Computed values

GFN1-xTB (tight binding) gives tetragonal ordered AlAs0.5P0.5 (P-4m2, tetragonal) an AlP–AlAs mixing energy (F-43m endmembers as reference) of -28.21 meV atom⁻¹.